First-principles data

Compound, Space group, Method, Remark, Formation energy per atom [eV per atom]
AlAu2Sc4Zn, "R-3m, #166", r2SCAN+SOC, doubtful: it includes the strain energy of another functional's geometry, -0.67